Computed values

| formula | space group | system | method | remark | ΔE_sub [eV] |
|---|---|---|---|---|---|
| Cu3Au-type PtNi3 | - | Re(Pt) defect, 1-in-8 replacement | DFT-PBEsol | - | 0.32 |
| MgLa2CoO6 | R-3 | Ir(Co) defect, 1-in-4 replacement | r2SCAN+rVV10 | - | 0.94 |
| TaNb2VN4 | P-6m2 | W(V) defect, 1-in-4 replacement | DFT (r2SCAN) | - | 1.32 |
| Hf2Zr7 | P-62m | Nb(Hf) defect, 1-in-6 replacement | DFT-PBEsol | - | 0.41 |
| MnFe4 | R-3m | Zn(Mn) defect, 1-in-7 replacement | DFT (r2SCAN) | doubtful: the cell isn't fully relaxed | -0.86 |
| In5P2As3 | F222 | Se substituting for As (site 2 of 2), 1 in 9 | DFT-PBEsol | - | 0.08 |
| Ga4AlSb5 | F222 | Si(Sb) defect (site 3 of 3), 1-in-15 replacement | hybrid DFT (HSE06) | doubtful: it includes the strain energy of another functional's geometry | 0.62 |
| LaRhPdGa2 | I-4m2 | Zn substituting for Ga, 1 in 10 | hybrid DFT (HSE06) | - | 0.72 |
| Ba2RuN2 | I4/mmm | Lu(Ba) defect, 1-in-10 replacement | hybrid DFT (HSE06) | doubtful: it includes the strain energy of another functional's geometry | -0.32 |
| Ba2ZnSi3 | Fmmm | Al(Zn) defect, 1-in-4 replacement | hybrid DFT (HSE06) | doubtful: it includes the strain energy of another functional's geometry | 0.22 |
| W5MoIr5Cu | Pm | Re(W) defect (site 5 of 5), 1-in-10 replacement | DFT (LDA) | doubtful: it includes the strain energy of another functional's geometry | -0.05 |
| InAlP2 | I-42d | Cd substituting for In, 1 in 8 | DFT-PBEsol | - | 1.14 |